Compound	Case	Theory	Remark	Result
monolayer SnSe2 on a polar monolayer of CuBiP2Se6	√3×√3 on 1×1 cells, rotated by 30°, the polar layer strained to fit, the polar layer's dipole towards SnSe2, which lies on its side with the Cu	optB86b-vdW	not checked against measurements; sensitive to the choice of valence shells	interlayer binding energy 21.15 meV/Å²; interlayer spacing between the facing atomic planes 3.020 Å
6-layer stack of BN in Ab Bc Ab Bc Ca Ab stacking	stacking written from the bottom layer up, anion sites capitalized	r2SCAN+rVV10	not checked against measurements	interlayer binding energy (per interface) 21.71 meV/Å²
a parallel bilayer of GaSe-type AlSe on PtSe2 sliding from AbC AbbA to AbC BccB stacking	sites lettered from the bottom, anions in capitals, strained to a common lattice	rev-vdW-DF2	not checked against measurements; sensitive to the choice of valence shells	interlayer binding energy (in AbC AbbA stacking) 17.57 meV/Å²; sliding barrier (out of AbC AbbA stacking) 18.46 meV per unit cell; sliding barrier per area (out of AbC AbbA stacking) 1.529 meV/Å²; sliding barrier (out of AbC BccB stacking) 13.55 meV per unit cell; peak interlayer shear stress (out of AbC AbbA stacking) 363 MPa
a parallel bilayer of GaSe-type InTe sliding from AbbA BccB to AbbA CaaC stacking	sites lettered from the bottom, anions in capitals	LDA	not checked against measurements; the LDA lacks long-range dispersion	interlayer binding energy 10.84 meV/Å²
a 6-layer stack of WS2 in AbA BcB CaC AbA CaC AbA stacking	sites lettered from the bottom, anions in capitals	optB86b-vdW	not checked against measurements; this method probably binds layers somewhat too strongly	interlayer binding energy (per interface) 25.14 meV/Å²
antiparallel bilayer of H-WTe2 on HfS2 sliding from AbC AcA to AbC BaB stacking	stacking listed bottom to top, anions in uppercase, layers strained to a common in-plane lattice constant	optB86b-vdW	not checked against measurements; rough, as the gap is nearly or fully closed; sensitive to the choice of valence shells	interlayer binding energy (in AbC AcA stacking) 24.66 meV/Å²; sliding barrier (out of AbC AcA stacking) 33.86 meV per unit cell; sliding barrier per area (out of AbC AcA stacking) 3.072 meV/Å²; sliding barrier (out of AbC BaB stacking) 2.90 meV per unit cell; peak interlayer shear stress (out of AbC AcA stacking) 569 MPa
a bilayer of α-In2Se3-type Al2Se3 (fourfold side up) on α-In2Se3-type Al2Se3 (fourfold side down) sliding from AbBcA BaCcB to AbBcA CbAaC stacking	sites lettered from the bottom, anions in capitals	rev-vdW-DF2	not checked against measurements; sensitive to the choice of valence shells	interlayer binding energy 17.26 meV/Å²; peak interlayer shear stress 290 MPa
an antiparallel bilayer of GaSe-type AlS on PtS2 sliding from AbC AccA to AbC BaaB stacking	sites lettered from the bottom, anions in capitals, strained to a common lattice	optB86b-vdW	not checked against measurements; this method probably binds layers somewhat too strongly	interlayer binding energy (in AbC AccA stacking) 20.94 meV/Å²; sliding barrier (out of AbC AccA stacking) 18.16 meV per unit cell; sliding barrier per area (out of AbC AccA stacking) 1.662 meV/Å²; sliding barrier (out of AbC BaaB stacking) 14.65 meV per unit cell
PtSSe(S-Pt-Se)/PtSe2 on sliding AbC AcB → AbC BaC, PtSSe on top and its atoms listed from the bottom	stacking listed bottom to top, anions in uppercase, layers strained to a common in-plane lattice constant	r2SCAN+rVV10	not checked against measurements	interlayer binding energy (in AbC BaC stacking) 21.13 meV/Å²; sliding barrier (out of AbC BaC stacking) 31.34 meV per unit cell; sliding barrier per area (out of AbC BaC stacking) 2.722 meV/Å²; sliding barrier (out of AbC AcB stacking) 20.81 meV per unit cell; peak interlayer shear stress (out of AbC BaC stacking) 625 MPa
bilayer of BiTeBr (Te-Bi-Br from the bottom) on BiTeBr (Br-Bi-Te from the bottom) sliding from AcB CaB to AcB AbC stacking	stacking written from the bottom layer up, anion sites capitalized	rev-vdW-DF2	not checked against measurements; sensitive to the choice of valence shells	interlayer binding energy 17.18 meV/Å²; sliding barrier 26.43 meV per unit cell; sliding barrier per area 1.667 meV/Å²; peak interlayer shear stress 345 MPa
3-layer GaSe slab with the stacking sequence AbbA BccB CaaC	stacking written from the bottom layer up, anion sites capitalized	optB86b-vdW	not checked against measurements; sensitive to the choice of valence shells	interlayer binding energy (per interface) 18.71 meV/Å²
bilayer of H-WSTe (Te-W-S from the bottom) on H-WSTe (S-W-Te from the bottom) sliding from AbA BcB to AbA CaC stacking	stacking written from the bottom layer up, anion sites capitalized	LDA	not checked against measurements; the LDA lacks long-range dispersion	interlayer binding energy 12.06 meV/Å²
a 5-layer stack of MoSe2 in AbA CaC AbA BcB CaC stacking	sites lettered from the bottom, anions in capitals	optB86b-vdW	not checked against measurements; sensitive to the choice of valence shells	interlayer binding energy (per interface) 24.98 meV/Å²
antiparallel MgCl2 (top)/PtSe2 (bottom) bilayer during a lateral shift from AbC AcB to AbC BaC stacking	stacking listed bottom to top, anions in uppercase, layers strained to a common in-plane lattice constant	LDA	not checked against measurements; the LDA lacks long-range dispersion	interlayer binding energy (in AbC BaC stacking) 7.63 meV/Å²
3-layer stack of α-In2Se3-type Ga2Se3 (fourfold side down) in AbBcA BaAcB AbBcA stacking	stacking written from the bottom layer up, anion sites capitalized	LDA	not checked against measurements; rough, as the gap is nearly or fully closed; the LDA lacks long-range dispersion	interlayer binding energy (per interface) 10.90 meV/Å²
a bilayer of SnSSe (Se-Sn-S from the bottom) on HfSe2 sliding from AbC AcB to AbC BaC stacking	sites lettered from the bottom, anions in capitals, strained to a common lattice	rev-vdW-DF2	not checked against measurements; sensitive to the choice of valence shells	interlayer binding energy (in AbC AcB stacking) 18.74 meV/Å²; sliding barrier (out of AbC AcB stacking) 22.33 meV per unit cell; sliding barrier per area (out of AbC AcB stacking) 1.838 meV/Å²; sliding barrier (out of AbC BaC stacking) 7.44 meV per unit cell; peak interlayer shear stress (out of AbC AcB stacking) 382 MPa
bilayer of GaSe-type GaInS2 (S-In-Ga-S from the bottom) on GaSe-type GaInS2 (S-Ga-In-S from the bottom) sliding from AbbA BaaB to AbbA CbbC stacking	stacking written from the bottom layer up, anion sites capitalized	optB86b-vdW	not checked against measurements; this method probably binds layers somewhat too strongly	interlayer binding energy (in AbbA BaaB stacking) 19.18 meV/Å²; sliding barrier (out of AbbA BaaB stacking) 15.26 meV per unit cell; sliding barrier per area (out of AbbA BaaB stacking) 1.271 meV/Å²; sliding barrier (out of AbbA CbbC stacking) 13.68 meV per unit cell
InSe multilayer of 4 layers stacked AbbA-CaaC-BccB-CbbC	stacking written from the bottom layer up, anion sites capitalized	optB86b-vdW	not checked against measurements; sensitive to the choice of valence shells	interlayer binding energy (per interface) 18.72 meV/Å²
AbA-BcB-AbA-BcB-CbC-stacked 5L MoS2	stacking written from the bottom layer up, anion sites capitalized	rev-vdW-DF2	not checked against measurements; this method probably binds layers somewhat too strongly	interlayer binding energy (per interface) 22.69 meV/Å²
AbBcBbA BcCaCcB to AbBcBbA CaAbAaC sliding transition of a parallel MoSi2N4 bilayer	anion sites in capitals, lowest plane first, at a biaxial strain of +2%	optB86b-vdW	not checked against measurements; this method probably binds layers somewhat too strongly	interlayer binding energy 26.82 meV/Å²; sliding barrier 13.72 meV per unit cell; sliding barrier per area 1.807 meV/Å²
a bilayer of α-In2Se3-type In2S3 (fourfold side down) on α-In2Se3-type In2S3 (fourfold side up) sliding from AcBbA BcCaB to AcBbA CaAbC stacking	at +2% biaxial strain, sites lettered from the bottom, anions in capitals	rev-vdW-DF2	not checked against measurements; a layer's own planes slip at some shifts, so it may keep its form only by symmetry; this method probably binds layers somewhat too strongly	interlayer binding energy 15.71 meV/Å²
HfSSe (S-Hf-Se from the bottom) on SnS2 bilayer sliding from AbC AbC to AbC BcA stacking	stacking listed bottom to top, anions in uppercase, layers strained to a common in-plane lattice constant	r2SCAN+rVV10	not checked against measurements	interlayer binding energy (in AbC AbC stacking) 16.32 meV/Å²; sliding barrier (out of AbC AbC stacking) 20.48 meV per unit cell; sliding barrier per area (out of AbC AbC stacking) 1.755 meV/Å²; sliding barrier (out of AbC BcA stacking) 8.32 meV per unit cell; peak interlayer shear stress (out of AbC AbC stacking) 373 MPa
bilayer of α-In2Se3-type Ga2Te3 (fourfold side down) sliding from AbBcA BaAcB to AbBcA CbBaC stacking	stacking written from the bottom layer up, anion sites capitalized	rev-vdW-DF2	not checked against measurements; rough, as the gap is nearly or fully closed; a layer's own planes slip at some shifts, so it may keep its form only by symmetry; sensitive to the choice of valence shells	interlayer binding energy (in AbBcA CbBaC stacking) 18.99 meV/Å²
an antiparallel bilayer of HfS2 sliding from AbC AcB to AbC BaC stacking	at -2% biaxial strain, sites lettered from the bottom, anions in capitals	rev-vdW-DF2	not checked against measurements; this method probably binds layers somewhat too strongly	interlayer binding energy 18.72 meV/Å²; sliding barrier 11.22 meV per unit cell; sliding barrier per area 1.031 meV/Å²